Simulation summary

Within G0W0@ωB97X-D3(BJ)//ωB97X-D3(BJ), gaseous RhMe3 (name: trimethylrhodium) (remark: not checked against measurements) is found to have an E_B of occupied level 1 (numbered from the HOMO, degenerate levels grouped) of 8.1 eV, an E_B of occupied level 2 (numbered from the HOMO, degenerate levels grouped) of 8.4 eV, an E_B of occupied level 3 (numbered from the HOMO, degenerate levels grouped) of 10.1 eV, an E_B of occupied level 4 (numbered from the HOMO, degenerate levels grouped) of 10.9 eV, an E_B of occupied level 5 (numbered from the HOMO, degenerate levels grouped) of 13.4 eV and an E_B of occupied level 6 (numbered from the HOMO, degenerate levels grouped) of 14.2 eV.
Within HSE06-D3(BJ)//r2SCAN+rVV10, the etch step (*Si)2SiI2 + I(g) → (*Si)SiI3 + *Si• (I• breaking the Si-Si back bond; once the site has reacted with 1 HI) on (111) surface of silicon with one H atop every top-layer Si atom (simulation cell with a 1.15 nm² cross-section parallel to the surface) (remark: not checked against measurements; the path was followed in a higher electronic state; without the halogen atom's spin-orbit coupling) is found to have an energy change from the separated reactants to the product of -0.44 eV.
the isolated neutral Hf–Tl diatomic system (lowest electronic state obtained, classical binary collision, repulsive part of the potential only, energy in the centre-of-mass frame) was studied in scalar-relativistic ωB97M-V (remark: not checked against measurements), where its elastic momentum-transfer cross section Q_m at 100 eV equals 5.85 Å², its elastic momentum-transfer cross section Q_m at 300 eV equals 3.79 Å², its elastic momentum-transfer cross section Q_m at 1000 eV equals 2.24 Å² and its elastic momentum-transfer cross section Q_m at 3000 eV equals 1.31 Å².
RuO₄ on an aminated monoclinic HfO₂(001) slab with 3.8 bridging NH₂ and 3.8 bridging OH per nm² (adsorbed without dissociation, 0.95/nm²) was studied in RPA@PBEsol//r2SCAN+rVV10 (remark: not checked against measurements; the surface is metastable, as it has a lower form), where its adsorbate binding energy E_b (more negative = stronger binding) equals -0.31 eV.
a short-circuited Ir(111)/ZrO₂(001)/Ir(111) capacitor with a polar Pca2_1 film (8-cation-layer monodomain film, abrupt interfaces, face-centered cubic iridium strained to match, cubic fluorite as the polarization reference) was studied in r2SCAN+rVV10 (remark: this method missed its lab check; the electrode is strained by up to 6.2%; includes any change in the interface's bonding), where its ΔΦ_B for electrons (P away from electrode − P toward electrode) equals 0.04 eV and its effective screening length λ_eff equals 0.003 angstrom.
Within TASK on r2SCAN geometries, MgZnO2 (Pmc21) with Mo on 3.12% of the Zn sites (6.6×10²⁰ cm⁻³) (ordered alloy, periodic array of neutral dopants, at the undoped r2SCAN lattice, site symmetry 1, no spin-orbit coupling) (remark: not checked against measurements; another form is close in energy, and other methods may prefer it; its carriers are neither clearly free nor bound; the conduction band edge is ill-defined) is found to have a shift of the lowest majority-spin component of the split CBM relative to the undoped CBM of -0.407 eV, a spectral weight carried by the lowest component of the split majority-spin conduction band edge of 24 %, a doping-induced shift of the second-lowest sublevel of the split conduction band edge (majority spin) of 0.035 eV and a SW of the second-lowest conduction-band-edge sublevel, majority spin of 72 %.
A Cl atom (bonded to Ti of the surface; one of 2 alike) of intact adsorbed SOCl2 on pristine TiN(100) (surface coverage 0.86 nm⁻²) was studied in RPBE ΔSCF on r2SCAN+rVV10 geometries (remark: its lab check passed, but had no case like this; partly dissociated, with a bond stretched by over 18%; at best metastable, as a reacted form is lower), where its Cl 2p3/2 core-level binding energy (CLBE, Fermi-level reference, aligned to one measured peak) equals 198.25 eV.
Within RPBE-D3(0) on r2SCAN+rVV10 geometries, one Cl₂ molecule on free-standing monolayer h-BN with a 13-atom hole (the three rings about one B) whose 9 rim atoms each carry one H (remark: r2SCAN+rVV10 missed its lab check on the few such cases measured) is found to have a ΔE_ads in the physisorption well (negative when bound) of -0.310 eV.